According to PBEsol, rhombohedral FeLiO₆Ti₂ (R3) (remark: not the ground state) has a θ_D from elastic constants of 636.7 K.
According to PET-OMAD-S (machine-learned potential), ZnSnSSe (P2/m) has a θ_D from elastic constants of 232.0 K.
According to HSE06, tetragonal CuGa₂Pd (P4/mmm) has a θ_D from elastic constants of 213.6 K.
At the PBEsol level, tetragonal HfSbTi (I4mm) shows a θ_D from elastic constants of 317.4 K.
According to PBEsol, TaTi3Mo4 (Pmmm) has a θ_D from elastic constants of 263.0 K.
At the PBEsol level, rhombohedral InLiS₂ (R3m) shows a θ_D from elastic constants of 245.7 K.
According to PBEsol, tetragonal HfScY (I4mm) has a θ_D from elastic constants of 234.2 K.
According to PET-MAD-S 1.6 (machine-learned potential), orthorhombic In₅P₂Sb₃ (Imm2) has a θ_D from elastic constants of 222.3 K.
At the PBEsol level, tetragonal InPtTi₂ (P4/mmm) shows a θ_D from elastic constants of 294.0 K.
According to PBEsol, monoclinic AlGa₂N₄Sc (P2/m) has a θ_D from elastic constants of 756.5 K.
According to PBEsol, tetragonal CdGaInTe₄ (I4̄) has a θ_D from elastic constants of 173.3 K.
At the PBEsol level, Cs4SiCN4 (C2/m) shows a θ_D from elastic constants of 152.3 K.
According to PET-OMat-S (machine-learned potential), Sc2Co3PtAg2 (Fmmm) has a θ_D from elastic constants of 338.9 K.
According to LDA, trigonal H₆K₂Si has a θ_D from elastic constants of 467.7 K.
According to PBEsol, orthorhombic Al₉Nb₂Ta (Fmmm) has a θ_D from elastic constants of 593.6 K.
At the PBEsol level, Al4NP3 (Amm2) shows a θ_D from elastic constants of 565.9 K.
At the PBEsol level, orthorhombic CdPd₅ (Cmmm) shows a θ_D from elastic constants of 294.7 K.
At the HSE06 level, Ba2CuAuO4 (P4/mmm) shows a θ_D from elastic constants of 254.4 K.
According to PET-OMAD-S (machine-learned potential), monoclinic CdSTe₅Zn₅ (Cm) has a θ_D from elastic constants of 217.7 K.
At the SG4 level, hexagonal BaO₃Pd (P6₃22) shows a θ_D from elastic constants of 316.3 K.
At the PBEsol level, orthorhombic In₅PSb₄ (Imm2) shows a θ_D from elastic constants of 207.7 K.
According to PBEsol, orthorhombic Bi₂S₄Sr (Cmcm) has a θ_D from elastic constants of 234.2 K.
At the PET-MAD-S 1.6 (machine-learned potential) level, monoclinic S₂Se₆Sn₂WZr (C2/m) shows a θ_D from elastic constants of 217.6 K.
At the r²SCAN level, NiNbVO6 (P1) shows a θ_D from elastic constants of 408.3 K.
At the PBEsol level, orthorhombic HgSe₄TeZn₄ (Imm2) shows a θ_D from elastic constants of 225.0 K.
At the PBEsol level, monoclinic HfSi₆TaZr (P2) shows a θ_D from elastic constants of 544.2 K.
According to PBEsol, tetragonal CsKLi₂Se₂ (P4mm) has a θ_D from elastic constants of 200.0 K.
At the PBEsol level, hexagonal CsNaSe (P6̄m2) shows a θ_D from elastic constants of 158.8 K.
At the PBEsol level, V2IrC (R-3m) shows a θ_D from elastic constants of 534.5 K.
According to LDA, CsSbSTe (R3m) has a θ_D from elastic constants of 201.1 K.
At the PBEsol level, monoclinic Cd₂MgO₄Zn (Cm) shows a θ_D from elastic constants of 306.6 K.
At the PBEsol level, tetragonal Ba₂H₄Pt (I4/mmm) shows a θ_D from elastic constants of 194.0 K.